Calculated properties

formula & space group & system & functional & remark & formation energy [eV] \\
\hline
α-GeTe & R3m & neutral germanium-on-tellurium antisite, biaxially strained by -1.6% in the (0001) plane, supercell of 32 atoms, tellurium-rich & PW91 & doubtful: it includes the strain energy of another functional's geometry & 1.01 \\
ordered Ge$_{0.5}$SiSn$_{0.5}$C & I$\bar{4}$m2 & neutral tin monovacancy, relative to the pure elements, supercell of 30 atoms & MACE-MPA-0 (machine-learned potential) & doubtful: it relaxed to a cell whose proportions differ from the given one's by over 8% & 2.37 \\
geikielite (MgO$_{3}$Ti) & R$\bar{3}$ & neutral titanium-on-magnesium antisite, relative to the pure elements, supercell of 40 atoms & DFT-r2SCAN & doubtful: it includes the strain energy of another functional's geometry & 0.87 \\
m-O$_{2}$Zr & - & neutral zirconium monovacancy, Zr-rich environment, 24 atoms per supercell & revTPSS & doubtful: it includes the strain energy of another functional's geometry & 16.17 \\
AlInNSb & R3m & neutral indium monovacancy, relative to the pure elements, supercell of 28 atoms & PET-OMAD-S (machine-learned potential) & - & 1.33 \\
GeSeSn$_{2}$Te$_{2}$ & P3m1 & neutral native selenium interstitial, relative to the pure elements, supercell of 24 atoms & DFT-r2SCAN & - & 1.39 \\
Nb2CN & Pmm2 & neutral H interstitial, 32-atom cell, from the pure elements & DFT-PBE & - & 0.09 \\
Al$_{6}$Co$_{5}$Ru & P4/mmm & neutral interstitial oxygen, relative to the pure elements, supercell of 24 atoms & DFT-PBE & doubtful & -0.17 \\
ordered Bi$_{2}$S$_{1.5}$Te$_{1.5}$ & P$\bar{1}$ & neutral sulfur monovacancy (6-fold site), relative to the pure elements, supercell of 30 atoms & PBE+D3(BJ) & - & 2.17 \\
InGaSe2 & R3m & neutral Ga vacancy, 28-atom cell, from the pure elements & PBE+D3(BJ) & - & 2.05 \\
chalcopyrite As$_{2}$GeZn & I$\bar{4}$2d & neutral zinc monovacancy, relative to the pure elements, supercell of 32 atoms & DFT (LDA) & doubtful: it includes the strain energy of another functional's geometry & 2.07 \\
ordered Hf$_{1.5}$Ti$_{1.5}$N$_{2}$O$_{3}$ & Amm2 & neutral hafnium-on-titanium antisite (next to 3 N and 3 O), relative to the pure elements, supercell of 48 atoms & DFT-PBEsol & doubtful: it includes the strain energy of another functional's geometry & -1.39 \\
Si$_{13}$Sn & Cm & neutral native silicon interstitial, Sn-rich environment, 42 atoms per supercell & DFT-PBEsol & - & 2.25 \\
ordered Zr$_{0.25}$Ti$_{0.75}$Si$_{2}$ & Amm2 & neutral silicon monovacancy (next to 2 Si, 4 Ti and 2 Zr), relative to the pure elements, supercell of 36 atoms & PET-OMat-S (machine-learned potential) & - & 1.04 \\
AsIn & - & neutral interstitial copper, In-rich environment, 32 atoms per supercell & DFT-PBEsol & - & 1.51 \\
KHg2 & Imma & neutral Hg vacancy, 24-atom cell, K-rich & PET-OMat-S (machine-learned potential) & - & 0.04 \\
ordered Cd$_{0.25}$Zn$_{0.75}$O & P3m1 & neutral oxygen monovacancy (site 1 of 4), relative to the pure elements, supercell of 32 atoms & MACE-MPA-0+D3(BJ) (machine-learned potential) & - & 4.45 \\
ZrTiO4 & I41/a & neutral H interstitial, 24-atom cell, from the pure elements & MACE-MPA-0+D3(BJ) (machine-learned potential) & - & 0.09 \\
ordered In$_{0.5}$AlGa$_{0.5}$O$_{3}$ & R3 & neutral aluminum monovacancy (site 2 of 2), relative to the pure elements, supercell of 40 atoms & DFT-r2SCAN & - & 12.67 \\
C$_{3}$GeSi$_{4}$ & P$\bar{4}$3m & neutral germanium monovacancy, relative to the pure elements, supercell of 32 atoms & DFT-PBE & - & 1.10 \\
ZrN & I4/mmm & neutral N vacancy, under +3% of biaxial strain in the (001) plane, 32-atom cell, Zr-rich & DFT-PBE & - & -0.40 \\
GeO$_{2}$ & P4$_{3}$2$_{1}$2 & neutral oxygen monovacancy, O-rich environment, 24 atoms per supercell & rev-vdW-DF2 & doubtful: it includes the strain energy of another functional's geometry & 3.02 \\
ordered In$_{0.5}$Ga$_{0.5}$P$_{0.5}$As$_{0.5}$ & Pmm2 & neutral arsenic-on-phosphorus antisite, relative to the pure elements, supercell of 32 atoms & r2SCAN+D3(BJ)-ATM & doubtful: it includes the strain energy of another functional's geometry & 0.02 \\
NbSe$_{2}$ & - & neutral selenium monovacancy in a sheet, Se-rich environment, 36 atoms per supercell & DFT-PBEsol & - & 1.92 \\